Task: estimate the ωB97X-V result for the exit-channel complex of the gas-phase Co(CH2CHCH2)(CO)3 + SiCl4 → CoCl(CO)3 + SiCl3CH2CHCH2 ligand exchange (singlet).
Answer: sum of Hirshfeld atomic charges Σq over the fragment from reactant 1 0.22 e